Calculations on TlCaSeCl in R3m with r²SCAN+rVV10 yield an in-plane (ab) electron effective mass of 1.1 m_0 and a m_e*[001] of 1.4 m_0.

Calculations on Bi7Nb3O18 in P1 with r2SCAN yield a m_e*[010] of 0.88 m_0.

Calculations on LiBaCuF6 in P312 with r2SCAN yield an in-plane (ab) electron effective mass of 31 m_0 and a m_e*[001] of 32 m_0.

With r2SCAN, we obtain for perovskite praseodymium scandate a m_e*[010] of 1.1 m_0, a m_e* along a of 1.9 m_0 and a m_e*[001] of 2.2 m_0.

Calculations on In2GaCrBr6 in R-3 with r²SCAN+U+rVV10 yield an in-plane (ab) electron effective mass of 1.2 m_0 and a m_e*[001] of 18 m_0.

Calculations on Ba3P2 (barium phosphide) in P-3m1 with r²SCAN+rVV10 yield an in-plane (ab) electron effective mass of 0.41 m_0 and a m_e*[001] of 0.43 m_0.

Calculations on BaNi2(PO4)2 in R-3 with r²SCAN+U yield an in-plane (ab) electron effective mass of 34 m_0.

With r2SCAN, we obtain for Ag5(BF4)2F4 in P-1 a m_e* at 7° from b of 49 m_0.

Calculations on Sn4GeS5 in I4 with r2SCAN yield an in-plane (ab) electron effective mass of 0.29 m_0 and a m_e*[001] of 0.41 m_0.

With r2SCAN, we obtain for alpha-PbAlO(BO3) a m_e*[010] of 0.55 m_0, a m_e*[001] of 1.1 m_0 and a m_e* along a of 1.9 m_0.

Calculations on TlSrYCl6 in P-31c with r²SCAN+rVV10 yield an in-plane (ab) electron effective mass of 2.3 m_0 and a m_e*[001] of 1.2 m_0.

Calculations on Ba3CoO5 in I4/mcm with r²SCAN+U yield an in-plane (ab) electron effective mass of 4.6 m_0.